With r2SCAN meta-GGA, we obtain for La₃Au₂Zn (P4/mmm) a ρλ along the worst axis of 18.7 ×10⁻¹⁶ Ω m². Calculations on La2Au4Ga3Al (P-4m2) with r2SCAN meta-GGA yield a ρλ along the worst axis of 19.1 ×10⁻¹⁶ Ω m². With r2SCAN meta-GGA, we obtain for Ca₅Sn₃ (I4/mcm) a ρλ along the worst axis of 162 ×10⁻¹⁶ Ω m². With r2SCAN meta-GGA, we obtain for Sr₂Au₃Al (Fmmm) a ρλ along the worst axis of 31.7 ×10⁻¹⁶ Ω m². With r2SCAN meta-GGA, we obtain for Pd₇Pt₅ (C2/m) a ρλ along the worst axis of 7.88 ×10⁻¹⁶ Ω m². With r2SCAN meta-GGA, we obtain for BaSrCaAu₂ (C2/m) a ρλ along the worst axis of 42.9 ×10⁻¹⁶ Ω m². Calculations on Sc₂ZrAgO (P4/mmm) with r2SCAN meta-GGA yield a ρλ along the worst axis of 29.2 ×10⁻¹⁶ Ω m². With r2SCAN meta-GGA, we obtain for Sc₆MgTe₂ (P6̄2m) a ρλ along the worst axis of 50.7 ×10⁻¹⁶ Ω m² and a current spin polarization of 9 %. Calculations on Mn₂CoPtN (P4/mmm) with r2SCAN meta-GGA yield a ρλ along the worst axis of 28.8 ×10⁻¹⁶ Ω m². With r2SCAN meta-GGA, we obtain for NbNiAl (Amm2) a ρλ along the worst axis of 32.3 ×10⁻¹⁶ Ω m² and a current spin polarization of 11 %. With r2SCAN meta-GGA, we obtain for ScWMo (Imma) a ρλ along the worst axis of 8.35 ×10⁻¹⁶ Ω m². Calculations on Nb₃Fe₄B₇ (Cmcm) with r2SCAN meta-GGA yield a ρλ along the worst axis of 33.7 ×10⁻¹⁶ Ω m² and a current spin polarization of 34 %. With r2SCAN meta-GGA, we obtain for Sr₆Au₃N (P2₁/c) a ρλ along the worst axis of 84.0 ×10⁻¹⁶ Ω m². With r2SCAN meta-GGA, we obtain for CaYCuZn (P4mm) a ρλ along the worst axis of 21.6 ×10⁻¹⁶ Ω m². With r2SCAN meta-GGA, we obtain for Ca2Mg6Zn (C2/m) a ρλ along the worst axis of 20.0 ×10⁻¹⁶ Ω m². Calculations on Y8RhGe3Te4 (R-3m) with r²SCAN+rVV10 yield a ρλ along the worst axis of 40.9 ×10⁻¹⁶ Ω m². Calculations on SrCu₂GaSe₄ (I4̄2m) with r2SCAN meta-GGA yield a ρλ along the worst axis of 59.9 ×10⁻¹⁶ Ω m². Calculations on Ti₈GaSb₂ (C2/m) with r2SCAN meta-GGA yield a ρλ along the worst axis of 54.0 ×10⁻¹⁶ Ω m². Calculations on Ba₃Sr₂In₂ (R3̄m) with r2SCAN meta-GGA yield a ρλ along the worst axis of 52.0 ×10⁻¹⁶ Ω m² and a current spin polarization of 55 %. Calculations on Ca₈Pd₂Ag (Cm) with r2SCAN meta-GGA yield a ρλ along the worst axis of 28.8 ×10⁻¹⁶ Ω m². Calculations on Mg4RhPtGe2 (P-6m2) with r2SCAN meta-GGA yield a ρλ along the worst axis of 406 ×10⁻¹⁶ Ω m². With r2SCAN meta-GGA, we obtain for Y₂Au₂Sn (P4/mbm) a ρλ along the worst axis of 38.8 ×10⁻¹⁶ Ω m². Calculations on Sc₄Sb₂TeSe (P2/m) with r2SCAN meta-GGA yield a ρλ along the worst axis of 18.6 ×10⁻¹⁶ Ω m². Calculations on Zr₆TiAl₅ (Immm) with r2SCAN meta-GGA yield a ρλ along the worst axis of 36.2 ×10⁻¹⁶ Ω m².